Simulation summary

Q: What does r²SCAN give for Pd6GaSe2 in I4mm?
A: The nearest-neighbour Pd–Se distance is 2.42 Å, the nearest-neighbour Pd–Ga distance is 2.71 Å and the NN Pd–Pd separation is 2.74 Å.

Task: estimate the r2SCAN+rVV10 result for (H3O)Cl in R3m.
Answer: nearest-neighbour O–H distance 1.01 Å and nearest-neighbour H–Cl distance 1.93 Å

Task: estimate the r²SCAN result for YFe5Ga7 in Imm2.
Answer: nearest-neighbour Fe–Ga distance 2.50 Å, NN Fe–Fe separation 2.51 Å and nearest-neighbour Y–Ga distance 2.87 Å

Task: estimate the r2SCAN+rVV10 result for germanium dibromide in P2₁/c.
Answer: nearest-neighbour Ge–Br distance 2.49 Å

Q: What does r2SCAN+rVV10 give for the copper indium titanium telluride Cu₃InTiTe₄ in P2₁/m?
A: The NN Cu–Cu separation is 2.55 Å, the nearest-neighbour Ti–Te distance is 2.57 Å, the nearest-neighbour Cu–Te distance is 2.59 Å and the nearest-neighbour In–Te distance is 3.43 Å.

Task: estimate the r²SCAN result for InSiP₃ in Pnma.
Answer: NN P–P separation 2.17 Å, nearest-neighbour Si–P distance 2.24 Å and nearest-neighbour In–P distance 2.63 Å

Q: What does r²SCAN give for ordered K₀.₅NaLi₀.₅RhO₃ in C2/m?
A: The nearest-neighbour Rh–O distance is 1.95 Å, the nearest-neighbour Li–O distance is 2.01 Å, the nearest-neighbour Na–O distance is 2.33 Å and the nearest-neighbour K–O distance is 2.52 Å.

Task: estimate the r²SCAN result for ScNiPdZn intermetallic in F4̄3m.
Answer: nearest-neighbour Ni–Zn distance 2.67 Å, nearest-neighbour Sc–Ni distance 2.67 Å and nearest-neighbour Sc–Pd distance 2.67 Å

Task: estimate the r²SCAN result for KZn4As3 in R-3m.
Answer: nearest-neighbour Zn–As distance 2.43 Å and nearest-neighbour K–As distance 3.35 Å

Q: What does r²SCAN give for Cs2CaPu3O12 in P-1?
A: The nearest-neighbour Pu–O distance is 1.84 Å, the nearest-neighbour Ca–O distance is 2.32 Å and the nearest-neighbour Cs–O distance is 3.33 Å.

Q: What does r²SCAN give for Sc2MgCu2 in P4/mbm?
A: The NN Cu–Cu separation is 2.64 Å, the nearest-neighbour Sc–Cu distance is 2.73 Å and the nearest-neighbour Mg–Cu distance is 2.91 Å.

Task: estimate the r2SCAN+rVV10 result for the cobalt indium selenide CoIn₂Se₄ in I4̄2m.
Answer: nearest-neighbour Co–Se distance 2.41 Å and nearest-neighbour In–Se distance 2.60 Å

Task: estimate the r²SCAN result for SrAu₉Zn₂ intermetallic in I4₁/amd.
Answer: NN Au–Au separation 2.71 Å, nearest-neighbour Au–Zn distance 2.72 Å and nearest-neighbour Sr–Au distance 3.44 Å

Task: estimate the r2SCAN+rVV10 result for C₈H₅BF₃IO₄ in P1̄.
Answer: nearest-neighbour O–I distance 2.05 Å

Task: estimate the r²SCAN result for Sc5AgAu4 in P4/mmm.
Answer: nearest-neighbour Sc–Au distance 2.91 Å and nearest-neighbour Sc–Ag distance 2.96 Å

Q: What does r²SCAN give for TiTaPdAu in P4mm?
A: The nearest-neighbour Ta–Pd distance is 2.70 Å and the nearest-neighbour Ti–Au distance is 2.71 Å.